With PBEsol, we obtain for Ge2HfSi3N8 (space group Pm, #6) an average electron effective mass of 0.40 m_e.

Calculations on GeSi5 (space group C2/m) with PBEsol (remark: doubtful: it includes the strain energy of another functional's geometry) yield a formation energy of 0.02 eV atom⁻¹.